r2SCAN gives Hf<sub>6</sub>BSb<sub>2</sub> in P-62m an average Bader charge of Hf of 0.94 e, an average Bader charge of B of -2.00 e and an average Bader charge of Sb of -1.81 e.

r2SCAN gives AuCu<sub>6</sub>Si in P-6m2 an average Bader charge of Cu of 0.10 e, an average Bader charge of Au of -0.58 e and an average Bader charge of Si of -0.02 e.